Computed values

At the HSEsol level, trigonal VTi5C6 [P-3m1] shows a N(E) within ~0.4 eV of E_F of 0.168 states/eV per atom.